DFT results

H interstitial near the amorphous Al2O3/amorphous InGa3Zn2O8 interface, d = 2.4 Å from interface 2 into a-Al2O3, bonding: 1 O (q = +1), 2 Al (q = -1) by HSE06 hybrid DFT (remark: one site in one model) -> net spin moment (charge state -1) 0.00 μB, length of the H atom's shortest bond, to Al (charge state -1) 1.707 Å, intrinsic atomic orbital (IAO) charge of the H atom (charge state -1) -0.25 e
complex of one oxygen vacancy and 2 fluorine atoms near the a-Al2O3/a-InGaZnO4 interface, 0.2 Å into the a-InGaZnO4 from interface 1 by HSE06 hybrid DFT (remark: one site in one model) -> net spin moment (charge state +1) 1 μB, largest Hirshfeld spin of one atom, on O (charge state +1) 0.49 μB
O-vacancy complex with 2 N in place of 2 neighboring O, near the interface between amorphous HfO2 and the amorphous InGa3Zn2O8 beneath it, 0.2 Å into the a-HfO2 from interface 1 by HSE06 hybrid DFT (remark: one site in one model; the defect moves or rebonds away from this site) -> net spin moment (charge state +3) 1 μB, largest Hirshfeld spin of one atom, on N (charge state +3) 0.59 μB
O-vacancy defect near the Hf0.5Zr0.5O2(100) (orthorhombic)/SiO2 (amorphous) interface, in orthorhombic Hf0.5Zr0.5O2, 1.8 Å from interface 2, at a mixed 1Hf/2Zr coordinated site by HSE06 hybrid DFT (remark: one site in one model) -> net spin moment (charge state +1) 1 μB, shortest distance across the vacancy, Zr-Zr (charge state +1) 3.46 Å, largest Hirshfeld spin of one atom, on Zr (charge state +1) 0.28 μB
Cr_Se point defect in suspended monolayer 2H-WSe2 by HSE06 hybrid DFT (remark: such sites, shapes and spins missed their lab check) -> net spin moment (charge +1) 5 μB, distance from the Cr atom to its nearest neighbour, W (charge +1) 2.88 Å, Bader charge of the Cr atom (charge +1) 0.68 e, distance from the Cr atom to its nearest neighbour, W (charge 0) 2.73 Å, Bader charge of the Cr atom (charge 0) 0.65 e, distance from the Cr atom to its nearest neighbour, W (charge -1) 2.72 Å
an O vacancy near the interface of amorphous HfO2 on amorphous Al2O3, 5.1 Å into the amorphous Al2O3 from interface 2, at a site bonded to 3 Al by HSE06 hybrid DFT (remark: one site in one model) -> net spin moment (charge state +1) 1 μB, shortest distance across the vacancy, Al-Al (charge state +1) 2.97 Å, largest Hirshfeld spin of one atom, on Al (charge state +1) 0.39 μB
substitutional defect B_Sn in an unsupported 1T-SnS2 sheet one monolayer thick by HSE06 hybrid DFT (remark: such sites, shapes and spins missed their lab check) -> net spin moment (charge 0) 1 μB, distance from the B atom to its nearest neighbour, S (charge 0) 1.91 Å, Bader charge of the B atom (charge 0) 1.57 e, net spin moment (charge -1) 0.0 μB, distance from the B atom to its nearest neighbour, S (charge -1) 1.84 Å, Bader charge of the B atom (charge -1) 1.71 e
interstitial H near the Si(111)/SiO2 interface, d = 2.0 Å from interface 2 into a-SiO2, bonding: 1 O (q = +1), 1 H (q = -1) by HSE06 hybrid DFT (remark: one site in one model; the defect moves or rebonds away from this site) -> net spin moment (charge state 0) 1 μB, length of the H atom's shortest bond, to H (charge state 0) 0.744 Å, intrinsic atomic orbital (IAO) charge of the H atom (charge state 0) 0.01 e, largest Hirshfeld spin of one atom, on Si (charge state 0) 0.57 μB
one NO molecule on free-standing monolayer h-BN with a triangular nine-atom hole (six B and three N) whose 9 rim atoms each carry one H, in its physisorption well on the way out by RPBE-D3(0) on r²SCAN+rVV10 geometries -> net spin moment 1 μB
Cr on W's site beside a vacancy of S in free-standing monolayer 2H-WS2 by HSE06 hybrid DFT (remark: the spin is unsure; such sites, shapes and spins missed their lab check) -> net spin moment (charge 0) 2 μB
hafnium vacancy in free-standing single-layer 1T-HfS2 by HSE06 hybrid DFT (remark: such sites, shapes and spins missed their lab check) -> net spin moment (charge +2) 0.0 μB, net spin moment (charge +1) 1 μB, net spin moment (charge 0) 0.0 μB, net spin moment (charge -1) 1 μB, net spin moment (charge -2) 0.0 μB
N dangling bond (backed by three Ga) near the interface of Al2SiO5 on GaN(0001), Al2SiO5/GaN interface 2, nitrogen-polar (000-1) orientation of the GaN, 1.2 Å into the GaN by HSE06 hybrid DFT (remark: one site in one model) -> net spin moment (charge state 0) 1 μB, length of the N atom's shortest bond, to Ga (charge state 0) 1.923 Å, intrinsic atomic orbital (IAO) charge of the N atom (charge state 0) -0.56 e, largest Hirshfeld spin of one atom, on N (charge state 0) 0.77 μB
missing O atom with F added, near the boundary of amorphous SiO2 on amorphous InGaZnO4 (model 2), 2.1 Å into the a-InGaZnO4 from interface 2 by HSE06 hybrid DFT (remark: one site in one model) -> net spin moment (charge state +1) 0.00 μB, length of the F atom's shortest bond, to In (charge state +1) 2.251 Å, intrinsic atomic orbital (IAO) charge of the F atom (charge state +1) -0.60 e
Cl substituting for S in free-standing monolayer GaS by HSE06 hybrid DFT (remark: such sites, shapes and spins missed their lab check) -> net spin moment (charge -1) 0.0 μB, distance from the Cl atom to its nearest neighbour, Ga (charge -1) 2.25 Å, Bader charge of the Cl atom (charge -1) -0.64 e
an O vacancy with added H near the interface of HfO2 on Si(001), 0.3 Å into the amorphous HfO2 from interface 1, the upper (001) face of Si against HfO2 by HSE06 hybrid DFT (remark: one site in one model; the passivant doesn't stay bonded at the defect; the defect moves or rebonds away from this site) -> net spin moment (charge state +2) 1 μB, length of the H atom's shortest bond, to O (charge state +2) 0.972 Å, intrinsic atomic orbital (IAO) charge of the H atom (charge state +2) 0.39 e, largest Hirshfeld spin of one atom, on Si (charge state +2) 0.13 μB
substitutional Al on an Zn site with added H near the amorphous HfO2/amorphous InGaZn4O7 interface, 6.8 Å into the a-InGaZn4O7 from interface 1 by HSE06 hybrid DFT (remark: one site in one model) -> net spin moment (charge state +2) 0.00 μB
vacant O site near the junction of Si4O5N2 with the (001) surface of Si, 2.7 Å from interface 2 in a-Si4O5N2, coordinated by 2 Si by HSE06 hybrid DFT (remark: one site in one model) -> net spin moment (charge state +2) 0.00 μB, shortest distance across the vacancy, Si-Si (charge state +2) 4.76 Å
an N dangling bond (backed by two Si and one Al) near the interface of Si3N4 on the polar faces of Al0.25Ga0.75N, 1.1 Å into the amorphous Si3N4 from interface 1, the metal face, (0001), of Al0.25Ga0.75N against Si3N4 by HSE06 hybrid DFT (remark: one site in one model; the carrier is trapped on other atoms nearby) -> net spin moment (charge state 0) 1 μB, length of the N atom's shortest bond, to Si (charge state 0) 1.734 Å, intrinsic atomic orbital (IAO) charge of the N atom (charge state 0) -1.04 e, largest Hirshfeld spin of one atom, on N (charge state 0) 0.54 μB
an O vacancy near the interface of amorphous HfO2 on monolayer MoS2, 3.1 Å into the amorphous HfO2 from interface 1, at a site bonded to 3 Hf by HSE06+D3(BJ) (remark: one site in one model) -> net spin moment (charge state +1) 1 μB, shortest distance across the vacancy, Hf-Hf (charge state +1) 3.31 Å, largest Hirshfeld spin of one atom, on Hf (charge state +1) 0.35 μB
H interstitial near the amorphous Al2O3/amorphous InGaZn4O7 interface, d = 1.2 Å from interface 1 into a-InGaZn4O7, bonding: 1 O (q = +1), 1 In (q = -1) by HSE06 hybrid DFT (remark: one site in one model) -> net spin moment (charge state 0) 1 μB, intrinsic atomic orbital (IAO) charge of the H atom (charge state 0) 0.03 e, largest Hirshfeld spin of one atom, on H (charge state 0) 0.58 μB
interstitial H near the interface of HfO2/SiO2 on Si(001), 1.0 Å into the Si from interface 1, the upper (001) face of Si against SiO2, bonded to 2 Si at charge +1, bonded to 1 Si at charge -1 by HSE06 hybrid DFT (remark: one site in one model) -> net spin moment (charge state +1) 0.00 μB, length of the H atom's shortest bond, to Si (charge state +1) 1.575 Å, intrinsic atomic orbital (IAO) charge of the H atom (charge state +1) -0.17 e
added K atom in a-Si:H (H content 10 at.%), q = +1, mean over supercells by r2SCAN meta-GGA (remark: a learned potential made the glass; charge or spin leaves the guest in some cells; a saddle is unconfirmed) -> net spin moment (at the transition state of migration) 0 μB, distance from K to its nearest atom (at the transition state of migration) 2.42 Å, strain energy of the glass (at the transition state of migration) 2.32 eV
Si dangling bond (backed by three N) near the interface of SiO2 on Si3N4 (model 2), 2.4 Å into the a-Si3N4 from interface 2 by HSE06 hybrid DFT (remark: one site in one model) -> net spin moment (charge state +1) 0.00 μB, length of the Si atom's shortest bond, to N (charge state +1) 1.687 Å, intrinsic atomic orbital (IAO) charge of the Si atom (charge state +1) 1.52 e
H interstitial near the amorphous Al2O3/amorphous SiO2 interface, d = 1.5 Å from interface 2 into a-SiO2, bonding: 1 O (q = +1), 1 Al (q = -1) by HSE06 hybrid DFT (remark: one site in one model) -> net spin moment (charge state +1) 0.00 μB, length of the H atom's shortest bond, to O (charge state +1) 0.977 Å, intrinsic atomic orbital (IAO) charge of the H atom (charge state +1) 0.42 e